Computed values

low-density amorphous InGaZnO₄ (4.75 g/cm³), Ga atom (bonded to 4 O; 3.71 Å from the defect) at interstitial H (charge -1; as H on metal; nearest metals In at 1.7 Å, Zn at 3.2 Å, Ga at 3.4 Å, Ga at 3.7 Å and Zn at 3.8 Å) / HSE06 on r2SCAN geometries (remark: such values missed their lab check; a learned potential made the glass; usually not the lowest form at this charge) / ⁷¹Ga quadrupole coupling constant (C_Q): 24.5 MHz